We ran HISS on interstitial H near the interface of nitrided SiO2 on Si0.75Ge0.25(110) strained to Si (5.1 Å into the amorphous SiO2 from interface 2, bonded to 1 O at charge +1, bonded to 1 Si at charge -1, Fermi level at the VBM of Si0.75Ge0.25, against H2 molecules) (remark: one site in one model; not checked against measurements) and found that its formation energy (charge 0) is 2.29 eV.
When a triangular copper adatom island (15 atoms) on the (111)-oriented surface of Cu (Fm-3m, cubic) (unreconstructed, one layer high on the crystal's own sites, 6×6 cell, bounded by B steps (triangular microfacets)) is calculated with DFT-PBEsol, the work function is 4.5 eV.
We ran PBEsol on HSE06 geometries on Pd on Al's site in alpha-Al2O3 (R-3c) (charge 0, spin 1/2, about C1 symmetry, nucleus: O with 3 Al at 1.82 to 1.96 Å and 1 Pd at 2.14 Å, 2.14 Å from the atom with the most spin) and found that its isotropic ¹⁷O hyperfine coupling a is -67.7 MHz, its axial ¹⁷O hyperfine coupling b (A∥ = a + 2b) is -26.0 MHz, its quadrupole coupling eQVzz/h of ¹⁷O is 2.18 MHz and its net spin on the atom (in its Voronoi cell) is 0.156 electrons.
When a neutral S atom on P's site in GaP(110) surface without adsorbates (1.25 nm² cell) is calculated with r2SCAN+rVV10, the Bader charge of the S atom (in the top atomic layer) is -0.92 e, the Bader charge of the S atom (in the second atomic layer) is -0.96 e, the Bader charge of the S atom (in the third atomic layer) is -0.97 e, the Bader charge of the S atom (in the fourth atomic layer) is -0.96 e and the Bader charge of the S atom (in the sixth atomic layer) is -0.96 e.
We ran rev-vdW-DF2 on Cl elimination from adsorbed CoCl2 to adsorbed CoCl on Si-terminated CoSi2(111) already carrying 9.0 Cl/nm² (1.12 nm² cell) (remark: the saddle has no imaginary mode on a rigid slab; the surface itself rearranges; the layer rearranges into a higher form than its reference, and a lower one may exist; may include a further rebuilding of the surface; the saddle is mainly another motion than the bond's breaking) and found that its Co-Cl distance in the transition state (breaking bond) is 2.44 Å, its net Bader charge on the adsorbate in the transition state is -0.87 e and its zero-point correction to the forward barrier is -0.01 eV.
We ran PBEsol on r2SCAN+rVV10 geometries on a free-standing (-111) film of 6 cation layers cut from monoclinic (P21/c) Hf0.5Zr0.5O2 (Hf and Zr in alternate planes, bare, doped with 1 Be for Hf and 1 O vacancy per 44 Å² cell, dopants in the outermost cation layer) (remark: not checked against measurements) and found that its solution energy (taking up wurtzite BeO and giving off monoclinic HfO2) is 1.059 eV per Be and its change on doping in the vacuum-level step (face near the dopants minus far face) is 0.24 eV.
When Hf-O bond breaking by HF(aq) in HfO2 modeled as a Hf(OH)3-OHf(OH)3 cluster (4 further explicit waters, etchant at 1 mol/L, a path on which the metal first binds the new group) is calculated with r2SCAN-D4/SMD//B3LYP-D4 (remark: this method missed its lab check; the change with temperature is unreliable; the metal has fewer neighbors than in many solids, so may react far more easily than its film; the metal may hold too few waters; ωB97M-V's barriers on metals are below measured ones; forms with a further bridge, which can be much lower, were left out), the log10 of the Eyring rate per bond in s⁻¹ (80 °C, 1 mol/L of etchant) is 5.8.
We ran r2SCAN on r2SCAN+rVV10 geometries on a Cl atom (in Cl4Ta; bonded to Ta, and to Zr of the surface; accepting an H bond from O; Cl-Ta 2.47 Å, Cl-surface Zr 2.68 Å) of the adsorbed product of the step O-H* + TaCl5 → O-TaCl4* + HCl on OH-terminated m-ZrO2(-111) (4.5 bridging OH nm⁻²) (coverage 0.75 per nm²) (remark: the product may have lower forms) and found that its Bader charge of Cl (ground state) is -0.65 e, its Bader charge of Cl (with the core hole, counting its charge) is 0.03 e and its adsorbate's gain of Bader electrons with the core hole (which overstates the charge transfer) is 0.21.
We ran DFT-PBEsol on the band of the bend of CH bonded to two C and Pt (mixed with the bend of CH bonded to two C, Ir and Pt; the 2nd highest in wavenumber of 6 such; one mode per cell) at the reacting site after the step Pt(MeCp)Me3 → C9H15Pt* + H* (Pt(MeCp)Me3 dissociates at a C-H bond of the ring's methyl) on Ir(111), with a quarter layer of O in fcc hollows (2×2) (1.0 nm² cell) (remark: such values missed their lab check in r2SCAN+rVV10; the product may have lower forms) and found that its harmonic wavenumber is 1200 cm-1.
We ran HSE06 on r2SCAN geometries on Sn_Ga at the Ga core of the perfect 60° dislocation in GaAs (F-43m, cubic) (Burgers vector 1/2⟨110⟩, line along ⟨110⟩, glide plane (111), core structure: glide set, with a 5/7 ring and a single period, one defect per 16.0 Å of line) (remark: the same calculation in r2SCAN missed its lab check in Si; includes the potential of a charged line, which depends on the cell) and found that its binding energy to the dislocation (positive if they attract, Fermi level 0.17 eV above the valence band) is 0.11 eV and its binding energy to the dislocation (positive if they attract, Fermi level 1.08 eV above the valence band) is 1.14 eV.
We ran r2SCAN molecular dynamics on the recoil ejection of GeCl from the surface of (2×1)-reconstructed germanium (100) surface with one chlorine atom bonded to each dimer atom (kick 50° from the outward normal at a random open azimuth to the group GeCl as a whole, which has 3 Ge-Ge bonds to the surface and whose Ge lies 2.03 Å below the highest atom, 1.28 nm² cell at 0 K, one trajectory after a recoil of 10.4 eV) and found that its rise of the GeCl (at 148.96 fs) is 3.50 Å, its rise of the GeCl (at 174.03 fs) is 4.00 Å, its rise of the GeCl (at 203.47 fs) is 4.50 Å, its rise of the GeCl (at 243.37 fs) is 5.02 Å and its rise of the GeCl (at 288.73 fs) is 5.52 Å.
When the transition state for diffusion of O into the Si-terminated C49-TiSi2(021) surface (axes a < c < b, the most weakly bound atom of an adsorbed layer of 4.9 O atoms/nm² (4 per cell), with the others left on the surface, between its most stable site on the surface and that up to 2.37 Å deep) is calculated with rev-vdW-DF2 (remark: the real surface would probably be partly covered by its own adatoms), the height of O above the clean surface's top atoms is -1.38 Å, the distance from O to the nearest Si is 1.68 Å, the distance from O to the nearest Ti is 1.85 Å, the distance from O to the nearest other O of the layer is 2.69 Å and the Bader charge of O is -1.42 e.